Computed values

We ran r2SCAN meta-GGA on Sn2Cd2PbSeTe4 (space group Cmmm) and found that its mean bond length at the Cd site for 6-fold coordination is 3.101 angstrom.

We ran r2SCAN meta-GGA on Cd4PbS8Sn3 (space group Pmm2) and found that its mean bond length at the Cd site for 6-fold coordination is 2.765 angstrom.

When Cd3Pb2S8Sn3 (space group Pmm2) is calculated with r2SCAN meta-GGA, the mean bond length at the Cd site for 6-fold coordination is 2.838 angstrom.

When At8Cd3Sn (space group Pm) is calculated with r²SCAN+rVV10, the mean bond length at the Cd site for 6-fold coordination is 3.098 angstrom and the mean bond length at the Sn site for 6-fold coordination is 3.227 angstrom.